Computed values

Formula, Space group, System, Functional, Remark, Result
cubic ordered In0.25Al0.75As, P-43m, "I dopant on an As site (I_As), ordered alloy", HSE06, a further charge may be stable, "maximum stable charge state, q_max 2 e; lowest stable charge state 0.00 e"
rhombohedral BaTiO3, -, Zr dopant on a Ba site (Zr_Ba), DD-RSH-CAM, a further charge may be stable, "maximum stable charge state, q_max 2 e; lowest stable charge state 0.00 e"
Si2CN4, Aea2, K on Si's site, r2SCAN with HSE06 band edges, a further charge may be stable, "maximum stable charge state, q_max 3 e; lowest stable charge state -3 e"
cubic ordered Mg0.125Zn0.875Se, F-43m, "Y dopant on a Mg site (Y_Mg), ordered alloy", r2SCAN with HSE06 band edges, this method missed its lab check, "maximum stable charge state, q_max 1 e; lowest stable charge state 0.00 e"
MgZn3Se4, P-43m, "Co on Mg's site, an ordered alloy", r2SCAN with HSE06 band edges, a charge may not be stable; this method missed its lab check, "maximum stable charge state, q_max 1 e"
rutile GeO2, -, Ba dopant on a Ge site (Ba_Ge), DD-RSH-CAM, -, "maximum stable charge state, q_max 1 e; lowest stable charge state -2 e"
cubic ordered Ga0.75Al0.25P, P-43m, "Re dopant on an Al site (Re_Al), ordered alloy", HSE06, a charge may not be stable, "maximum stable charge state, q_max 2 e"
cubic aluminum monophosphide, -, Bi incorporated on the Al sublattice, HSE06, -, "maximum stable charge state, q_max 2 e; lowest stable charge state 0.00 e"